First-principles data

Q: What does r2SCAN+U give for TlPbNpCl6 [P-31c]?
A: The modulus of the chlorine nuclear quadrupole coupling e²Qq/h is 9.48 MHz and the highest nuclear quadrupole resonance frequency of chlorine is 4.94 MHz.